## clean monoclinic ZrO₂(1̄11) surface, one impact of a neutral 25 eV Ar atom, incident along the normal, on a line that passes 0.79 Å from O 1.2 Å below the top and 1.61 Å from Zr 1.2 Å below the top, slab at 0 K
r²SCAN molecular dynamics results
remark: not checked against measurements; one trajectory, not a mean
kinetic energy of the reflected Ar: 2.44 eV
share of its energy that the reflected Ar keeps: 9.8 %
exit angle of the reflected Ar (from the normal): 21 degrees
scattering angle of the reflected Ar (from its incident direction): 159 degrees

## bare (100)-oriented TiN surface, one impact of a neutral 25 eV Ar atom, incident along the normal, on a line that passes 0.63 Å from N at the top and 1.49 Å from Ti 0.2 Å below the top, slab at 0 K
r²SCAN molecular dynamics results
remark: not checked against measurements; one trajectory, not a mean
kinetic energy of the reflected Ar: 4.00 eV
share of its energy that the reflected Ar keeps: 16.0 %
exit angle of the reflected Ar (from the normal): 5 degrees
scattering angle of the reflected Ar (from its incident direction): 175 degrees

## surface obtained by adding 13.5 F atoms per nm² to pristine Si(100) with tilted dimers in p(2×2) order, one impact of a neutral 15 eV Ar atom, incident along the normal, aimed at a point 0.1 Å from the highest Si atom, on a line that passes 1.30 Å from F 0.8 Å above the top and 1.50 Å from F 0.6 Å above the top, slab at 0 K
r²SCAN molecular dynamics results
remark: not checked against measurements; the total energy wasn't well conserved; one trajectory, not a mean
kinetic energy of the reflected Ar: 1.85 eV
share of its energy that the reflected Ar keeps: 12.3 %

## rearranged form of amorphous Si3N4 with NH2 and NH, one impact of a neutral 50 eV Ar atom, incident along the normal, on a line that passes 1.32 Å from N 3.1 Å below the top and 1.86 Å from N 2.8 Å below the top, slab at 0 K
r²SCAN molecular dynamics results
remark: not checked against measurements; the slab is thin for this impact; one trajectory, not a mean; a learned potential made the glass
kinetic energy of the reflected Ar: 1.72 eV
share of its energy that the reflected Ar keeps: 3.4 %
exit angle of the reflected Ar (from the normal): 25 degrees
scattering angle of the reflected Ar (from its incident direction): 155 degrees

## pristine Ru(0001), one impact of a neutral 15 eV Ar atom, incident along the normal, on a line that passes 0.77 Å from Ru at the top and 1.30 Å from Ru 2.0 Å below the top, slab at 0 K
r²SCAN molecular dynamics results
remark: one trajectory, not a mean
kinetic energy of the reflected Ar: 7.07 eV
share of its energy that the reflected Ar keeps: 47.1 %
exit angle of the reflected Ar (from the normal): 38 degrees
scattering angle of the reflected Ar (from its incident direction): 142 degrees